| formula | space group | case | lab value | functional | remark | result |
|---|---|---|---|---|---|---|
| FeNiAu2 | P4mm | - | - | DFT-r2SCAN | - | calculated band gap 0.0 eV |
| Rb2MnF4 | I4/mmm | - | - | SevenNet-0 (machine-learned potential) | - | shear modulus (Hill average) 17.68 GPa; Young's modulus (Hill average) 45.20 GPa; elastic constant C11 62.38 GPa; elastic constant C12 17.05 GPa; elastic constant C13 20.63 GPa; elastic constant C33 64.65 GPa |
| Gd2CoAl4Ge2 | I4/mmm | - | - | DFT-PBEsol | - | formation energy -0.7 eV per atom |
| ST12 elemental silicon | - | - | Si (diamond, Fd-3m): bulk modulus = 98 GPa | SevenNet-0 (machine-learned potential) | - | bulk modulus 47 GPa |
| Au2Cu2SnBi | Cmcm | - | - | PBEsol+D3(BJ) | - | calculated band gap 0.0 eV |
| La6IrO12 | R-3 | biaxial ε∥ = +3%, (0001) plane | - | revPBE0 | - | largest spin moment on one atom 1.762 μB; median energy of the optical transitions 9.216 eV |
| ordered In0.5Al0.5P0.5Sb0.5 | P3m1 | - | - | AM05 | - | lowest optical phonon at the zone centre (negative if imaginary) 49.81 cm⁻¹ |
| C12H18Cd2Cl4N6Te2 | P-1 | - | - | rVV10 | - | lowest optical phonon at the zone centre (negative if imaginary) 34.47 cm⁻¹ |
| Ga2InPAs2 | P3m1 | -3% biaxial strain in the (0001) plane | - | DFT-r2SCAN | - | calculated band gap 0.6 eV |
| Co7Pd | Imm2 | - | - | DFT-r2SCAN | - | volume 11 Å³ per atom |
| PtCuF4 | Immm | +3% axial strain in the [100] direction | - | DFT-r2SCAN | - | density of states within about 0.2 eV of the Fermi level 0.267 states/eV per atom; spin polarisation near the Fermi level -79.12 %; largest spin moment on one atom 0.595 μB; energy relative to the unstrained cell 1.618 meV/atom; uniaxial stress, positive in tension 1.379 GPa |
| PbCd2ZnSe4 | Cm | - | - | rSCAN | doubtful: it includes the strain energy of another functional's geometry | formation energy -0.7 eV per atom |